{"compound": "tetragonal Ga8Sn3Te17", "space_group": "P4", "method": "r2SCAN+rVV10", "magnetic moment [μB per atom]": 0.00}
{"compound": "rhombohedral Ta2H3", "space_group": "R-3c", "method": "DFT-r2SCAN", "magnetic moment [μB per atom]": 0.00}
{"compound": "tetragonal BeB2S4", "space_group": "I-4", "method": "HSEsol", "magnetic moment [μB per atom]": 0.00}
{"compound": "BiIn2Te4", "space_group": "I4/m", "method": "r2SCAN+rVV10", "magnetic moment [μB per atom]": 0.00}
{"compound": "hexagonal ZrZn3", "space_group": "P63/mmc", "method": "DFT-PBEsol", "magnetic moment [μB per atom]": 0.00}
{"compound": "orthorhombic LuPd2Au2", "space_group": "Cmmm", "method": "DFT-r2SCAN", "magnetic moment [μB per atom]": 0.00}
{"compound": "triclinic In4Ge(PF6)4BrF", "space_group": "P1", "method": "DFT-r2SCAN", "magnetic moment [μB per atom]": 0.00}
{"compound": "double perovskite CaFeTi2O6", "method": "r2SCAN+U", "remark": "the magnetic order is undecided", "magnetic moment [μB per atom]": 0.40}
{"compound": "monoclinic Sc6HfTa2C6N3", "space_group": "C2/m", "method": "DFT-r2SCAN", "magnetic moment [μB per atom]": 0.00}
{"compound": "cubic thallium monosulfide", "space_group": "Fm-3m", "method": "DFT-PBEsol", "magnetic moment [μB per atom]": 0.00}
{"compound": "RhBe2Al", "space_group": "Fm-3m", "method": "DFT-r2SCAN", "magnetic moment [μB per atom]": 0.00}
{"compound": "NOF3", "space_group": "Pa-3", "method": "DFT-r2SCAN", "magnetic moment [μB per atom]": 0.00}
{"compound": "tetragonal BeSiAs2", "space_group": "P-4m2", "method": "DFT-r2SCAN", "magnetic moment [μB per atom]": 0.00}
{"compound": "monoclinic SrMo2O7", "space_group": "P21/c", "method": "DFT-r2SCAN", "magnetic moment [μB per atom]": 0.00}
{"compound": "trigonal TiW3O8", "space_group": "P3m1", "method": "r2SCAN+U", "magnetic moment [μB per atom]": 0.00}
{"compound": "tetragonal ZrPdPt2", "space_group": "P4/mmm", "method": "DFT-r2SCAN", "magnetic moment [μB per atom]": 0.00}
{"compound": "orthorhombic Rb2Sn2O3", "space_group": "Pnma", "method": "DFT-r2SCAN", "magnetic moment [μB per atom]": 0.00}
{"compound": "Cu2BeSiS4", "space_group": "P-42m", "method": "DFT-r2SCAN", "magnetic moment [μB per atom]": 0.00}
{"compound": "cubic NaPaRu8P24", "space_group": "Pm-3", "method": "DFT-r2SCAN", "magnetic moment [μB per atom]": 0.00}
{"compound": "Tb2MgNi6Al7Si2", "space_group": "Cmmm", "method": "DFT-PBEsol", "remark": "4f moments left out", "magnetic moment [μB per atom]": 0.00}
{"compound": "orthorhombic Tl2ZnTe2", "space_group": "Ibam", "method": "DFT-r2SCAN", "magnetic moment [μB per atom]": 0.00}
{"compound": "orthorhombic BaYCu11O8", "space_group": "P2221", "method": "r2SCAN+U", "magnetic moment [μB per atom]": 0.00}
{"compound": "rhombohedral ordered Na2PbSbI0.5Br0.5", "space_group": "R3m", "method": "HSE06+D3", "magnetic moment [μB per atom]": 0.00}
{"compound": "monoclinic CsAg3Hg2SnAs4Te2Se10", "space_group": "C2", "method": "r2SCAN+rVV10", "magnetic moment [μB per atom]": 0.00}
{"compound": "tetragonal NaCu2VS4", "space_group": "P-42m", "method": "DFT-r2SCAN", "magnetic moment [μB per atom]": 0.00}
{"compound": "D022 TaPd3", "space_group": "I4/mmm", "method": "DFT-r2SCAN", "magnetic moment [μB per atom]": 0.00}
{"compound": "tetragonal TiNbO4", "space_group": "I41md", "method": "DFT-r2SCAN", "magnetic moment [μB per atom]": 0.17}
{"compound": "ZnAs2", "space_group": "C2/c", "method": "DFT-r2SCAN", "magnetic moment [μB per atom]": 0.00}
{"compound": "tetragonal CuHg2GaTe4", "space_group": "I-42m", "method": "DFT-HSE06", "magnetic moment [μB per atom]": 0.00}
{"compound": "monoclinic MgZr6Al3C8", "space_group": "Pm", "method": "DFT-r2SCAN", "magnetic moment [μB per atom]": 0.00}
{"compound": "monoclinic MgHf5N6", "space_group": "C2/m", "method": "DFT-r2SCAN", "magnetic moment [μB per atom]": 0.00}
{"compound": "orthorhombic AgIn2AsS2", "space_group": "Cmc21", "method": "DFT-r2SCAN", "magnetic moment [μB per atom]": 0.00}